First-principles data

* Ba2SeH2 [I4/mmm]: hybrid DFT (HSE06) compression modulus 36 GPa
* monoclinic YInSc2Al2N6 [Cm, #8]: DFT (PBEsol) compression modulus 201 GPa
* BeZn5S6 [P3m1]: DFT (PBEsol) compression modulus 81 GPa
* SrYPt2 [Amm2]: DFT (PBEsol) compression modulus 74 GPa
* tetragonal TiNbCu6 [P4/mmm, #123]: hybrid DFT (HSE06) compression modulus 152 GPa
* monoclinic NbPtGe [P21/m, #11]: DFT (PBEsol) compression modulus 195 GPa
* ScHf3Ti2 [P-62m]: MACE-MPA-0 (machine-learned potential) compression modulus 108 GPa
* monoclinic Pt4Pd3Au5 [Cm, #8]: EAM (force field) compression modulus 196 GPa
* tetragonal ZrTaRu2 [P4/mmm, #123]: hybrid DFT (HSE06) compression modulus 225 GPa
* tetragonal SrRu2GeP [I4mm, #107]: DFT (PBEsol) compression modulus 96 GPa
* BaSrZnSi [R3m]: PET-OMat-S (machine-learned potential) compression modulus 28 GPa
* tetragonal Nb3MoRu2 [P4/mmm, #123]: hybrid DFT (HSE06) compression modulus 251 GPa
* Ti3RhCo2 [P4/mmm]: DFT (PBEsol) compression modulus 181 GPa
* tetragonal Ba3HgN2O [P4/mmm, #123]: SevenNet-0 (machine-learned potential) compression modulus 51 GPa
* Sr2BrCl3 [P-4m2]: DFT (LDA) compression modulus 43 GPa
* hexagonal WCoGe [P63mc, #186]: SevenNet-l3i5 (machine-learned potential) compression modulus 198 GPa